- Cl2 Co2 O5 Sr3 [Imm2, no. 44]: r²SCAN+U Cl quadrupolar coupling constant CQ (absolute value) 3.35 MHz, Cl NQR frequency ν_NQR (highest line) 1.68 MHz
- Ag2 Pt1 [P-3m1, no. 164]: r²SCAN bandgap calculated with spin–orbit coupling (SOC) 0.00 eV